First-principles data

(Ca, Nb)-codoped w-GaN with Ca on 8.33% and Nb on 4.17% of cation sites (stress-free, one quasi-random Ga42Ca4Nb2N48 cell) was studied in HSE06 (remark: not checked against measurements), where its thickness coupling coefficient kt² equals 2.9 %.